* clean NbN(100) surface, recoil ejection of N from the surface, momentum imparted along the outward normal to the topmost atom, N, held to the surface by 5 N-Nb bonds, 0.78 nm² surface cell at 0 K: r²SCAN mean length of its N-Nb bonds to the surface (before the kick) 2.25 Å, Bader charge on the kicked N atom before the kick -1.65 e, average net atomic charge (Bader) per Nb atom bonded to it before the recoil is applied 1.69 e
* the gas-phase dissociative ionization e⁻ + ZnH(OH) → ZnH + OH⁺ + 2 e⁻: CCSD(T)//ωB97X-D3(BJ) (remark: not checked against measurements) thermochemical threshold Eth(0 K) 17.42 eV
* wurtzite Al0.75Sc0.25N with Ga on 8.33% of the cation sites, (0001) film at 0% biaxial strain, one quasi-random Al32Sc12Ga4N48 cell: LDA (remark: not checked against measurements) clamped static relative permittivity perpendicular to the c axis 9.54, ε33^S (static) 12.51
* gaseous MnCl(CO)3, name: tricarbonylchloromanganese: binary-encounter-Bethe (BEB) theory on Hartree-Fock orbitals with an ωB97M-V threshold (remark: not checked against measurements; its ionization threshold is unsure; Hartree-Fock's electronic state may differ from DFT's) ionization rate constant Kiz for Maxwellian electrons at Te = 2 eV 1.9e-16 m³/s, ionization rate constant Kiz for Maxwellian electrons at Te = 3 eV 1.6e-15 m³/s, ionization rate constant Kiz for Maxwellian electrons at Te = 5 eV 1.1e-14 m³/s, ionization rate constant Kiz for Maxwellian electrons at Te = 10 eV 6.8e-14 m³/s
* TaAs (I41md), free-standing 1.01 nm diameter [100] nanowire, 16 atoms per repeat, as Ta8As8, 300 K, current along the wire: PBEsol on rescaled r2SCAN geometries (remark: not checked against measurements; partly reconstructed from the ideal cut) ballistic conductance 3.02 G₀, area-normalized ballistic conductance 0.293 ×10¹⁵ S/m², ballistic conductance per area normalized to the bulk value 7.23, conductivity relative to bulk at the same constant relaxation time 3.00
* Si3N4 in non-crystalline form, reaction Si-N + H2S → Si-SH + H-N of one molecule with one Si-N bond, bond selected as typical, Si–N distance 1.74 Å, first shell of 4 N for the attacked Si and 3 Si for the leaving N, Si–N–Si angles involving the bond 109°, 130°: PBE0-D3(BJ) on r2SCAN+rVV10 geometries (remark: barely checked against measurements; a learned potential made the glass; other bonds change too; probably about 0.2 eV too low, to judge by coupled cluster on molecules; includes the molecule's move from another atom, where it may react more easily; the attacked bond doesn't fully break) activation energy relative to the molecule's lowest-energy state next to the bond 1.00 eV
* IGZO (P2/m, No. 10), defect pair of an interstitial H atom and Zn on the Ga site, cation-ordered structure, total magnetic moment 1 μB for q = +1 and 0 μB for q = 0: HISS (remark: this method missed its lab check) charge-state transition level (1+/0) referenced to the VBM 0.64 eV, charge-state transition level (1+/0) under the CBM 3.40 eV
* clean AlN(10-10), C atom (in CH3AlCl; bonded to 3 H and Al) of reacted AlMe2Cl (split into CH3AlCl (on Al and N) and CH3 (on Al)), at a coverage of 1.08/nm²: r2SCAN ΔSCF on r2SCAN+rVV10 geometries (remark: not checked against measurements; other products may be lower) ΔEB(C 1s) relative to gaseous Me2AlCl (reference C bound to 3 H and Al) -1.54 eV, initial-state part of the C 1s shift (relative to C bonded to 3 H and Al in gaseous AlMe2Cl) -0.31 eV, final-state (screening) part of the C 1s shift (relative to C bonded to 3 H and Al in gaseous AlMe2Cl) -1.23 eV
* t-HfO2 (110) slab in vacuum (P42/nmc, 6 cation layers), orientation given for a 3.6 × 3.6 × 5.2 Å bulk cell, each surface carrying 3 adsorbed H2O per 26 Å²: LDA on r2SCAN+rVV10 geometries (remark: not checked against measurements) energy with respect to the bulk monoclinic (P21/c) phase and isolated H2O at 0 K -204.9 meV per cation, bulk energy difference ΔE, parent phase minus monoclinic (P21/c) phase 114.6 meV per cation
* Cu2O(100) with 5.6 bridging OH per nm² (a model of copper's native oxide), inhibitor layer of acetic acid (bound by AcOH + OH* → C2H3O2* + H2O), 1.43 nm² cell: r2SCAN+rVV10 (remark: this method missed its lab check on layers' densities and losses) coverage at saturation, defined by site exhaustion or by further molecules gaining over 0.7 eV less than the first 5.6 molecules per nm²
* wurtzite gallium nitride, Si-for-Ga substitution, each chemical potential set to the energy per atom of the pure element: r2SCAN with HSE06 band edges (remark: not checked against measurements) formation energy (EF = Eg/2) -1.75 eV, ground-state defect charge for EF − EV = Eg/2 1 e
* Ru(0001) with one hcp-bound O atom per four top-layer Ru atoms (2×2 periodicity), O atom (bonded to 3 Ru of the surface) of adsorbed atomic O, at a coverage of 0.99/nm²: r2SCAN ΔSCF on r2SCAN+rVV10 geometries (remark: a bond of the surface opens) O 1s binding energy (referenced to the Fermi level, calibrated to one measured line) 530.05 eV